{"compound": "BaCoTe2O8", "space_group": "C2/m", "method": "r²SCAN+U", "average net Bader charge per Ba atom [e]": 1.71, "average net Bader charge per Co atom [e]": 1.50, "average net Bader charge per Te atom [e]": 3.15, "average net Bader charge per O atom [e]": -1.19}
{"compound": "TaSb2", "space_group": "I4/mcm", "method": "r²SCAN", "average net Bader charge per Ta atom [e]": 0.82, "average net Bader charge per Sb atom [e]": -0.41}